Task: estimate the HSE06+D3 result for RbLi2Bi intermetallic (Pmmn).
Answer: formation energy -0.60 eV atom⁻¹

Task: estimate the r2SCAN+rVV10 result for cesium copper gold sulfide (CsCuAu2S2) (C2/m).
Answer: formation energy -0.36 eV atom⁻¹

Q: What does r2SCAN give for barium bismuth nickel oxide (Ba2BiNiO6) (Fm-3m)?
A: The formation energy is -1.87 eV atom⁻¹.

Task: estimate the r2SCAN+rVV10 result for potassium lead tribromide (R-3).
Answer: formation energy -1.41 eV atom⁻¹